DFT results

Q: What does r2SCAN+rVV10 give for the reaction hexyne → C6H9* + H* (by C-H scission, with the H going to the surface's N; hexyne = 3-hexyne) on uncovered cubic TaN(100) in a distorted form (1.54 nm² cell) (remark: a structure isn't fully relaxed; the ideal slab's distortion is peculiar to this cell)?
A: The Bader charge of the reacting Ta atom at the transition state is 1.95 e, the Bader charge of the reacting N atom at the transition state is -1.73 e, the Bader charge of the reacting C atom at the transition state is -0.39 e and the Bader charge of the reacting H atom at the transition state is 0.34 e.